{"compound": "In-Ga-Zn oxide (amorphous, 5:1:6 metal atomic ratio)", "system": "random atom, defect-free", "method": "r²SCAN ΔSCF", "remark": "not checked against measurements; a learned potential made the glass", "average O 1s BE shift for the 5 sites with 1 In and 3 Zn nearest neighbors (vs. the O mean in the defect-free film) [eV]": 0.15, "mean Zn 2p core-level binding-energy shift over 8 sites (relative to the Zn mean in the defect-free film) [eV]": -0.06, "lowest of 8 site-resolved zinc 2p binding-energy shifts, with the zinc mean in the defect-free film taken as zero [eV]": -0.28, "Zn 2p core-level shift (CLS) from the mean Zn 2p BE of the defect-free film, maximum across 8 sites [eV]": 0.36, "site-to-site variation (1σ) in the Zn 2p core-level shift across 8 sites [eV]": 0.20, "avg. ΔBE(Zn 2p) (5 sites bonded to 4 O, vs. mean Zn BE of the defect-free film) [eV]": -0.04}
{"compound": "aqueous conversion of [B(C4H4O6)(OH)2]⁻ (tetrahedral, singlet, ligand bound by 1 alcohol O and 1 carboxyl O, protonated at alcohol O and carboxyl O) to [B(C4H3O6)(OH)]⁻ (trigonal planar, singlet, ligand bound by 2 alcohol O, protonated at carboxyl O)", "system": "balanced by liquid water; ligand, in any protonation state: L-tartrate", "method": "PBE0-D3(BJ)/SMD//B3LYP-D4 with no outer waters", "remark": "not checked against measurements", "standard ΔG at 25 °C [kJ/mol]": -4.0}
{"compound": "monoclinic HfO₂", "space_group": "P2₁/c", "system": "Agᵢ defect, lowest formation energy configuration for each q", "method": "HSE", "remark": "not checked against measurements", "charge-state transition level (+3/+2) referenced to the VBM [eV]": 1.09, "pressure coefficient of the energy separation from the VBM up to the (+3/+2) level [meV/GPa]": -6, "pressure coefficient of E_C − ε(+3/+2) [meV/GPa]": 7}
{"compound": "stepped H-covered Si(001)-(2×1) with SB steps of the rebonded type", "system": "reaction Si2H6(g) + H* → Si2H5* + H2(g) (exchange with a surface group; the molecule's Si atom gives one of its own H atoms to the leaving group, and takes the surface's) at a surface Si atom that is rebonded to a step, periodic surface cell, 4.73 nm²", "method": "ωB97M-V//r²SCAN+rVV10", "remark": "not checked against measurements", "activation energy from the adsorbed state [eV]": 2.30, "saddle-point energy relative to the separated reactants [eV]": 1.77, "E_a,rev (from adsorbed products) [eV]": 2.14, "overall barrier height, largest energy difference between any state and a later, higher one, counting desorption [eV]": 2.30}
{"compound": "clean (110) surface of tungsten", "system": "reaction Mo(PhEt)2 → C16H19Mo* + H* (by C-H scission; Mo(PhEt)2 = bis(ethylbenzene)molybdenum) at a full inhibitor layer of 3-hexyne (bound by hexyne → C6H9* + ½ H2; 3.4 per nm²), less one molecule per cell,, simulation cell cross-section 1.48 nm²", "method": "r²SCAN+rVV10", "remark": "not checked against measurements", "activation barrier from the adsorbed state [eV]": 0.86}
{"compound": "the gas-phase dissociation ScCl3(C2H4)⁺ (rearranged) → ScCl3⁺ + C2H4", "method": "ωB97M-V//ωB97X-D3(BJ)", "remark": "not checked against measurements", "dissociation energy (T = 0 K) [eV]": 1.50}
{"compound": "hydroxylated rutile SnO2(110), with 4.7 terminal OH and 4.7 bridging OH per nm²", "system": "Si atom (in C3H9Si; bonded to 3 C, and to O of the surface) of the adsorbed product of the step O-H* + SiMe3(NMe2) → O-SiMe3* + HNMe2, 0.78 nm⁻² coverage", "method": "PBEsol ΔSCF on r²SCAN+rVV10 geometries", "remark": "not checked against measurements; the product may have lower forms", "ΔBE(Si 2p3/2) vs. Si bonded to N and 3 C in Me3SiNMe2(g) [eV]": -0.48}
{"compound": "gas-phase reaction SnMe3(SiCl3) → SnMe3 + SiCl3", "method": "ωB97M(2)//PBE0-D3(BJ)", "bond-breaking enthalpy at 298 K [kJ/mol]": 297.7}